DFT results

Li2V3WN6 [C2/m] by r2SCAN => magnetic moment 0.1 μB per atom
Ag2CuAuF6 [P-1] by r2SCAN => magnetic moment 0.0 μB per atom